Compound; System; Method; Remark; Integrated IR absorption intensity per cell, summed over both in-plane polarisations [km/mol]
low-cristobalite SiO2(101) (single-silanol coverage: 4.9 nm⁻²); "band of the Si-O stretch of OH bonded to Si (mixed with the motion of the slab's own bonds; 5 modes per cell) at the reacting site after the step O-SiMe3* + Al2Me6 → O-Al2Me5* + SiMe4 (earlier: SiMe3(NMe2) binds at O-H and loses NMe2 as HNMe2), in-plane cell area of 1.6 nm²"; DFT-PBEsol; "not checked against measurements; the product may have lower forms; rough, from few k-points"; 240